DFT results

We ran HISS on YCd2AsO6 (space group R3) and found that its B0 is 178 GPa.
We ran HSE12s on IrPdCuGa (space group F-43m) (at 2.5 GPa) and found that its average volume per atom is 13 Å³/atom.
We ran LDA+SOC on 3R-niobium disulfide (+1% biaxial strain in the (0001) plane, other dimensions held) and found that its density of states within about 0.2 eV of the Fermi energy is 0.980 states/eV per atom and its mean carrier speed at the Fermi energy is 2.195 10⁵ m/s.
We ran r²SCAN+D3(BJ)-ATM on MgY2ZrN4 (space group I-42m) (on the lattice of MgIn2ZrN4) and found that its ε(0) is 11.